zinc metasilicate ilmenite (ε_[0001] = +1.2%, uniaxial) was studied in DFT-HSE06, where its average electron effective mass equals 0.36 m_e.